Calculated properties

Formula; Space group; Case; experimental value; Functional; Remark; Result
In5GaN5Sb; P3m1; -; -; hybrid DFT (HSE06); -; DOS near EF (about ±0.4 eV) 0.071 states/eV per atom
La2PtAuZn4; Amm2, orthorhombic; -; -; DFT (PBEsol); -; DOS near EF (about ±0.4 eV) 0.576 states/eV per atom
L12-ordered CoPt3; -; Zn_Co defect, 1/8 substitution; -; SOGGA; doubtful; total spin moment per cell 19.8 Bohr magnetons
InGa4NAs4 (010); Cm, monoclinic; 3.9 Å thick; -; DFT (r2SCAN); -; conduction band minimum below the vacuum level 3.38 eV
Y8IrSi15; P-6m2, hexagonal; -; -; OFR2; -; DOS near EF (about ±0.4 eV) 0.406 states/eV per atom
HfSSe; -; neutral V_Hf defect (next to 2 S and 4 Se) in a sheet, 36 atoms per supercell; -; DFT (r2SCAN); -; "thickness between the outermost atoms 3.873 angstrom; average nearest-neighbor outward relaxation at the defect site -0.266 angstrom; largest displacement magnitude among host-lattice atoms 0.753 angstrom"
La4YSe5; I4/mmm; (110) surface, 11.9 Å film; -; DFT (PBEsol); -; computed Eg 0.00 eV
H2InPO5 (100); P-1, triclinic; 10.4 Å thick; -; DFT (PBEsol); -; conduction band minimum below the vacuum level 4.91 eV
Sn4Sb3Te; Cmmm, orthorhombic; neutral Sb_i defect, 32 atoms per supercell; -; SG4; -; DOS near EF (about ±0.4 eV) 0.449 states/eV per atom
RhPtGe (110); F-43m, cubic; 10.1 Å thick; -; r2SCAN+SOC; -; work function 4.89 eV
Li2O; -; (311)-oriented slab, ~14 Å thick, outermost Li replaced by Na; -; HSEsol; -; computed direct band gap 2.590 eV
BaB2VO6; R-3, rhombohedral; -; -; r2SCANh; doubtful; computed largest eigenvalue gap in the neighborhood of the Fermi level 1.912 eV
Sr2Pd4P3 (100); I-4m2, tetragonal; 4.2 Å thick; -; HISS; -; DOS near EF (about ±0.2 eV) 0.314 states/eV per atom
Al2SnWO8; Cm, monoclinic; Sb_Sn defect, 1/4 substitution; -; PBEsol+SOC; -; "total spin moment per cell 0.953 Bohr magnetons; largest local magnetic moment (spin contribution) 0.579 Bohr magnetons; maximum absolute site-resolved orbital moment m_orb 0.129 Bohr magnetons"
ordered W2.5Mo0.5Al; P-4m2, tetragonal; neutral V_Mo defect, 32 atoms per supercell; -; HISS; -; DOS near EF (about ±0.4 eV) 0.340 states/eV per atom
Ga2Al2BAs5; Cm, monoclinic; neutral B_i defect, 30-atom supercell, referenced to the pure elements; -; DFT (LDA); doubtful: it includes the strain energy of another functional's geometry; defect formation enthalpy ΔHf 1.70 eV
Pd2AgSn (110); Fm-3m, cubic; 9.0 Å thick; -; DFT (PBEsol); -; work function 4.78 eV
Pb6S5 (110); C2/m, monoclinic; 5.9 Å thick; -; DFT (PBEsol); -; specific surface energy 0.33 J/m^2
LaAg2Zn; R-3m, rhombohedral; -; -; DFT (PBEsol); -; bulk modulus K 71 GPa
FeTaTe3; P2_1/m, monoclinic; -; -; rev-vdW-DF2; -; avg. interlayer spacing 6.875 angstrom
InGa2As3; Pmm2, orthorhombic; Be_Ga defect (site 2 of 3), 1/8 substitution; -; DFT (r2SCAN); -; "unit cell dimension a 4.065 angstrom; lattice constant b 12.17 angstrom; unit-cell edge length c 5.817 angstrom; mean dopant-site bond length (CN = 4) 2.304 angstrom; volume change per atom -2.251 %"
FeAuZn (001); P4/nmm, tetragonal; 9.5 Å thick; -; hybrid DFT (HSE06); doubtful: it includes the strain energy of another functional's geometry; specific surface energy 0.97 J/m^2
SnGe2STe2; P3m1, trigonal; neutral Te_S defect, 24-atom supercell, referenced to the pure elements; -; hybrid DFT (HSE06); doubtful: it includes the strain energy of another functional's geometry; defect formation enthalpy ΔHf 0.21 eV
Mg2C3; C2/m, monoclinic; -; Mg2C3 (Pnnm): formation enthalpy 79.5 kJ/mol (298 K); r2SCAN+rVV10; doubtful: it includes the strain energy of another functional's geometry; E_form 0.05 eV/atom